Simulation summary

Task: estimate the PET-OMAD-S (machine-learned potential) result for ordered Ca0.5Sr0.5InCl3 [No. 146].
Answer: formation energy -1.78 eV atom⁻¹

Q: What does HSE06 hybrid DFT give for Zr2Ni4GaSb [P-3m1] (+1% uniaxial strain along [1-100])?
A: The atomic volume is 15.1 Å^3/atom.

Q: What does HSE06 hybrid DFT give for Sr2TiRuO6 [No. 225]?
A: The formation energy is -2.57 eV atom⁻¹.

Q: What does PET-OMat-S (machine-learned potential) give for ZrAgGa [P63/mmc]?
A: The C44 is 43.58 GPa, the polycrystalline Poisson's ratio ν (Hill average) is 0.308, the longitudinal sound velocity v_l (polycrystalline) is 4.508 km/s, the transverse sound velocity v_t of the polycrystalline aggregate is 2.374 km/s and the Debye characteristic temperature from elastic data is 298.5 K.

Q: What does EV93 give for ordered MgSn0.5Si0.5N2 [No. 121] (at 1.5 GPa)?
A: The CBM effective mass is 0.26 m_e.

Task: estimate the HSE06+D3 result for C2H6Mg [P21/c] (remark: doubtful).
Answer: hole eff. mass (directional harmonic avg.) 1.953 m_e

Q: What does RPA@r2SCAN give for Cr2Hf2C3 [No. 12]?
A: The formation energy is -0.60 eV atom⁻¹.

Task: estimate the LDA (VWN) result for Na2SrSe2 [No. 164].
Answer: CBM effective mass 0.21 m_e

Task: estimate the MACE-MPA-0 (machine-learned potential) result for InPbSb [No. 186].
Answer: min. optical phonon freq. at Γ (imag. as negative) 28.34 cm-1

Task: estimate the r2SCAN+D3(BJ) result for C2N2Se3 [No. 62] (on the lattice of C2N2S3).
Answer: K_0 26 GPa

Task: estimate the HSE06 hybrid DFT result for ordered Sr0.2Ca0.8Ag [No. 123].
Answer: formation energy -0.25 eV atom⁻¹

Task: estimate the HSE06 hybrid DFT result for YLuAu6 [Pmm2].
Answer: N(E) within ~0.2 eV of E_F 0.295 states/eV per atom